DFT results

At the r²SCAN+rVV10 level, NaBa₇MnMo₇O₃₂ (space group P-4, No. 81) shows a density of 4.79 g/cm3, an energy relative to competing phases of 19 meV per atom and a cohesive energy (E_coh) of 5.82 eV atom⁻¹. At the r²SCAN+U level, Ni₂Al₂O₂(AsO₃)(AsO₄) (space group P2₁/m, No. 11) shows an incompressibility of 135 GPa. At the r2SCAN meta-GGA level, TmAgSi (space group P-62m, No. 189) shows a modulus of rigidity (G) of 64 GPa and a Young's modulus E of 158 GPa. At the r2SCAN meta-GGA level, B₇AsO₁₂ (space group P-1, No. 2) shows a net magnetization of 0.00 Bohr magnetons per atom. According to r²SCAN+U, Sr₇Cu₁₆ZnO₂₄ (space group P1, No. 1) has a modulus of rigidity (G) of 47 GPa and a Young's modulus E of 123 GPa. At the r2SCAN meta-GGA level, CeSi (space group Pnma, No. 62) shows a density of 5.71 g/cm3, a cohesive energy (E_coh) of 5.06 eV atom⁻¹ and a DOS(E_F) of 1.019 per eV per atom. Measurements on it find a density of 5.694 g/cm³ (X-ray). According to r2SCAN meta-GGA, Hf₂Sn(111) surface (space group C2/m, No. 12) has a γ_surf of 1.50 J/m². According to r²SCAN+rVV10, ZnS (space group Pnnm, No. 58) has a formation energy of -0.92 eV atom⁻¹. When ZnS (phase not stated) is measured, the formation enthalpy is -205.98 kJ/mol (298.15 K).